Computed values

Q: What does LAK ΔSCF on r²SCAN geometries give for a Ga atom (neighbours O at 1.81, 1.85 and 1.87 Å; H at 1.60 Å; nearest metal Zn at 2.84 Å; 1.6 Å from the defect) at an O vacancy holding one H (charge -1; as H on metal; the missing O was bonded to 2 In and 1 Ga; nearest metals Ga at 1.8 Å, In at 2.2 Å, Zn at 2.7 Å, Ga at 3.0 Å and In at 3.2 Å) in amorphous InGaZnO4 with a low mass density of 4.75 g cm⁻³ (remark: not checked against measurements; a learned potential made the glass; it may ionize in a larger cell; metals trap two of the electrons, and in HSE06 such forms are almost never as stable as charge +1; without the cell's charged background, about 0.2 eV higher per unit of positive charge)?
A: The Ga 2p binding energy relative to the average for gallium in the defect-free film is 0.03 eV.

Q: What does transition-state theory on rev-vdW-DF2//r²SCAN+rVV10 (no better than guessing on published processes) give for the initial uptake of MoCl5 after the inhibitor 3-hexyne (100 Pa; a layer with a one-molecule gap in each cell wherever it stays) on clean (110) surface of molybdenum in comparison with amorphous SiO2 bearing 4.1 OH per square nanometer (p_precursor = 10 Pa) (remark: this method missed its lab check on sticking probabilities; first steps on ideal surfaces, not a film's selectivity; one patch of a glass that a learned potential made; the slab has a lower form; this approach missed its lab check on selectivity; uptake on Mo(110) may be too high; uptake on SiO2 may be too low)?
A: The base-10 logarithm of the uptake rate on Mo(110) relative to SiO2 at 250 °C is 2.0, the base-10 logarithm of the uptake rate on Mo(110) relative to SiO2 at 400 °C is 2.5 and the base-10 logarithm of the uptake rate on Mo(110) relative to SiO2 at 550 °C is 2.8.

Q: What does ωB97M-V//ωB97X-D3(BJ) give for the gas-phase reaction HfI4 + SiH(OSiH3)3 → HfHI3 + SiI(OSiH3)3 (second reactant: a molecular model of a hydride; surface modeled: silica) (remark: not checked against measurements; the saddle lies below the separated products; another of the model's groups binds in the highest saddle, which may lie too low)?
A: The activation enthalpy at 298 K relative to the separated reactants on the singlet surface is 52.4 kJ/mol.

Q: What does DFT-HSE06 give for silicon atom replacing tungsten in a free-standing 2H-WSe2 monolayer (remark: such sites, shapes and spins missed their lab check)?
A: The net magnetic moment from spin at q = +1 is 1 Bohr magnetons, the minimum Si–Se distance for defect charge +1 is 2.34 Å, the Bader charge of Si for the defect in charge state +1 is 1.67 e, the minimum Si–Se distance for defect charge 0 is 2.36 Å, the Bader charge of Si for the defect in charge state 0 is 1.72 e and the net magnetic moment from spin at q = -1 is 1 Bohr magnetons.

Q: What does DFT-PBEsol give for Co solute at the Σ13 (31-40)/[0001] symmetrical tilt grain boundary of hcp Ru (1 solute atom per 0.83 nm²) (remark: only its sign in r2SCAN was checked against measurements)?
A: The change in Griffith work of interfacial separation per solute atom (Rice-Wang, negative if embrittling), solute kept at the site where cleavage finds it is 0.18 eV.

Task: estimate the DFT-HSE06 result for the vacancy in germanium-I (at the measured lattice, charge -2, spin 1, about C3v symmetry, nucleus: Ge with 4 Ge at 2.45 to 2.47 Å, 4.27 Å from the atom with the most spin, mean of 6 alike) (remark: the ground state is unsure; probably depends on the cell's size; sensitive to the k-mesh).
Answer: integrated spin magnetization in the atom's Voronoi volume 0.036 electrons, s-orbital spin population in the atom's PAW sphere 0.002 electrons, Np↑ − Np↓ in the atom's PAW sphere 0.020 electrons and atomic d spin population ρd (PAW sphere) 0.001 electrons

Task: estimate the rev-vdW-DF2 result for Rh(CO)2* on Rh(111).
Answer: Bader charge on the adsorbate (net) -0.43 e, work function shift on adsorption at 1 adsorbate per 1.01 nm² 0.11 eV and ω_max of the adsorbate (harmonic) 1791 1/cm

Q: What does r²SCAN+rVV10 give for NbCl5 adsorbed on bare Ir(111) (coverage 0.98 per nm², intact)?
A: The Bader charge on the adsorbate (net, positive for electron loss) is -0.33 e and the Δφ upon adsorption is 0.13 eV.

Task: estimate the HSE06-D3(BJ)//r²SCAN+rVV10 result for the ligand transfer O* + MoF6 → O-MoF5* + F*, which hands F to a top Mo atom (originally bonded to 6 O) on bare α-MoO3(010) (1.29 nm² cell) (remark: not checked against measurements; a higher saddle may lie on the way; a lower path may exist; the slab may be too thin).
Answer: E(TS) − E(adsorbed state) 1.17 eV, ETS relative to the separated reactants 0.80 eV, reverse reaction barrier 0.34 eV and overall activation energy, taken as the largest climb from any state to a later one 1.17 eV

Q: What does DFT-HSE06 give for wurtzite GaN with charge-compensating vacancies on 2.08% of cation sites and 2.08% of N sites (unstrained single-domain Ga47N47 supercell) (remark: not checked against measurements)?
A: The piezoelectric coefficient d33 is 2.9 pm/V, the piezoelectric coefficient d31 is -1.6 pm/V, the piezoelectric coefficient d15 is -3.2 pm/V and the d33,f (clamped film, along c) is 2.09 pm/V.

Task: estimate the r²SCAN-D4//ωB97X-D3(BJ) result for the gas-phase dissociation Ir(dmae) → Ir + dmae (dmae: 2-dimethylaminoethoxo) (remark: not checked against measurements).
Answer: dissociation energy at 0 K 3.25 eV

Task: estimate the DFT-r2SCAN result for an ordered alloy with Fe on 1 of 8 Al sites in AlN in P63mc (wurtzite structure, neutral Al7FeN8 cell of symmetry P3m1, in tension along [0001], other stresses relaxed).
Answer: energy relative to the unstrained structure at 15% tensile strain 226.7 meV per atom and energy relative to the unstrained structure at 17.5% tensile strain 292.1 meV per atom

Q: What does r²SCAN+rVV10 give for antipolar orthorhombic ZrO2 (Pbca) with 6.25 cat.% Y, 3.12 cat.% Ce and charge-compensating oxygen vacancies (1.56% of O sites) (fully relaxed Zr29Y2CeO63 supercell, one special quasi-random structure)?
A: The effective CN of O is 3.4 and the d_mean(O), bond length is 2.153 Å.

Q: What does r²SCAN+rVV10 give for a molybdenum atom occupying a tin lattice site in romarchite (stannous oxide) (remark: the spin is unsure)?
A: The no. of unpaired e⁻ (charge +1) is 3, the no. of unpaired e⁻ (charge 0) is 4, the μ_Mo in the PAW sphere at defect charge state q = +1 is 2.35 Bohr magnetons and the μ_Mo in the PAW sphere at defect charge state q = 0 is 2.92 Bohr magnetons.

Task: estimate the r²SCAN + harmonic transition-state theory result for a trivalent silicon defect (neighbors: 2 Ge + 1 O) near the interface of Si-lattice-matched strained Si0.75Ge0.25(001) with a HfO2-on-SiO2 dielectric (0.4 Å into the Si0.75Ge0.25 from interface 4, the lower (001) face of Si0.75Ge0.25 against SiO2, total charge +1, reaction: Si-H + H on an anion → bare Si + H2) (remark: one path at one site in one model; the reactants have a lower arrangement; only H's modes are counted; no tunnelling; the same calculation in HSE06 missed its lab check).
Answer: forward-rate isotope ratio, H over D, at T = 125 °C 6.0 and forward-rate isotope ratio, H over D, at T = 400 °C 3.0

Q: What does LAK on r²SCAN geometries give for a Ga atom (bonded to 4 O at 1.83 to 1.87 Å) (the higher in coupling of 2 such) in amorphous Ga-Zn-O with Ga:Zn = 1:1 (defect-free, melt-quenched sample 1) (remark: such values missed their lab check; a learned potential made the glass)?
A: The ⁷¹Ga quadrupole coupling constant (C_Q) is 5.7 MHz.